DFT results

crystal & symmetry & system & theory & remark & result \\
\hline
Dy4Te3S4 & C2/m & missing Te atom (VTe), site 4i at 0.37 0 0.63, in the growth that favours it most & r2SCAN+rVV10 with HSE06 band edges & further charges may be stable & defect formation energy at the valence band maximum (q = 0) 0.26 eV; defect formation energy at the valence band maximum (q = -1) 2.06 eV; defect formation energy at the valence band maximum (q = -2) 3.75 eV \\
InScS2 & R-3m & Mg dopant on a Sc site (MgSc), in the growth that favours it most & r2SCAN with HSE06 band edges & - & defect formation energy at the valence band maximum (q = 0) 0.68 eV; defect formation energy at the valence band maximum (q = -1) 0.68 eV \\